Zr4CuP (No. 124), S_P, 1 in 4 | r²SCAN | substitution energy -0.1 eV
CaZrTeO6 (No. 149), N_O, 1 in 18 | SevenNet-l3i5 (machine-learned potential) | substitution energy 4.8 eV
LaYAgAl (No. 99), In_Al, 1 in 8 | GGA-PBEsol | substitution energy -0.2 eV
NbS2, As_S in a sheet, 1 in 24 | GGA-PBEsol (remark: doubtful: the cells may differ in a second way, such as a distortion that only some of them made, so their differences needn't come from the stated change) | substitution energy 1.7 eV
Cd2Zn3S2Se3 (No. 44), Ga_Zn (next to 2 S and 2 Se), 1 in 9 | PET-OMat-S (machine-learned potential) | substitution energy 0.9 eV
La8GeP3Te4 (No. 166), I_Te (site 1 of 2), 1 in 8 | r²SCAN | substitution energy 0.7 eV
Y4C2Te (No. 11), I_Te, 1 in 4 | r2SCAN+SOC (remark: doubtful: it includes the strain energy of another functional's geometry) | substitution energy 1.2 eV
Sc2AsSb (P63/mmc), Sn substituting for Sb, 1 in 8 | BEEF-vdW (remark: doubtful: it includes the strain energy of another functional's geometry) | substitution energy 1.1 eV